SiTe in C2, #5, +1% uniaxial deformation along [100] by HISS → calculated smallest direct gap 1.255 eV
PbCd2SSe2 in Cm, on the lattice of HgCd2SSe2 by HSE → calculated smallest direct gap 2.268 eV, hole mass (harmonic mean over directions) 0.872 m_e
Ti3Mo5 in Cmmm by BEEF-vdW → calculated band gap 0.0 eV
As2MoTi in Pmc21, #26, -2% uniaxial deformation along [001] by r²SCAN → volume 17 Å³/atom
CuMn3Ni7Pt in Pmmm, #47 by GGA-PBEsol → volume 11 Å³/atom
C5H5NTe3 in P-1, #2 by HISS → calculated smallest direct gap 1.111 eV, hole mass (harmonic mean over directions) 1.069 m_e
V2WSiGe5 in P1, -3.6% uniaxial strain along [010] by GGA-PBEsol → density of states within about 0.2 eV of the Fermi level 0.521 states/eV per atom, energy relative to the unstrained cell 18.05 meV/atom, uniaxial stress, positive in tension -11.62 GPa
BaMoSe3 in P63/mmc, #194 by HSE → calculated band gap 0.0 eV
FeIr2Zn in P4/mmm, #123, (001) biaxial strain, ε_∥ = +3%, ε_⊥ = 0 by TPSS → net magnetic moment 0.0 μB/atom
Hg4Se7TeZn4 in P3m1, #156 by vdW-DF3-opt1 (remark: doubtful: it includes the strain energy of another functional's geometry) → formation energy -0.3 eV/atom
SrCuO2 in Cmcm, -2.4% uniaxial strain along [001] by HSE → density of states within about 0.2 eV of the Fermi level 0.107 states/eV per atom
CuNi3Pt4 in P4/mmm, #123, +3% uniaxial deformation along [001] by DFT-LDA → energy relative to the unstrained cell 5.534 meV/atom, uniaxial stress, positive in tension 4.926 GPa
LaZn2 in Fd-3m, #227 by GGA-PBEsol (remark: doubtful: the average over energy may be far from the value at the Fermi level itself, and can even change the other way) → density of states within about 0.2 eV of the Fermi level 0.470 states/eV per atom
Ag3AsSe3 in R3c, #161, (0001) biaxial strain, ε_∥ = +1.5%, ε_⊥ = 0 by HSE06@PBE → calculated band gap 1.6 eV
La5Ag4Cd in P4/mmm, +2% biaxial strain in the (001) plane by GGA-PBEsol (remark: doubtful) → energy relative to the unstrained cell 1.958 meV/atom
CdI2-type NiO2, -0.8% uniaxial deformation along [1-100] by DFT-LDA (remark: doubtful: it relaxed to a cell whose proportions differ from the given one's by over 8%) → hole mass (harmonic mean over directions) 3.224 m_e, energy relative to the unstrained cell 0.678 meV/atom, uniaxial stress, positive in tension -2.764 GPa